CaHgSn (space group P63mc), H_i | r2SCAN meta-GGA (remark: in a cell of 12 atoms) | H binding energy (one added atom): -0.87 eV | V(host + one H atom) − V(host): 4.5 Å³
Y3NbO7 (space group I213) | r2SCAN meta-GGA | magnetic moment per atom: 0.00 μ_B/atom